At the rev-vdW-DF2 level, Ru(CO)5 adsorbed on Ru(0001) precovered with 7.5 H per nm² (1.59 nm² cell) (remark: a ligand is bound by another atom than usual; it may split as it lands) shows a net Bader charge on the adsorbate of -1.12 e, a work function change on adsorption of 0.28 eV and a highest harmonic wavenumber of the adsorbate of 2031 cm-1.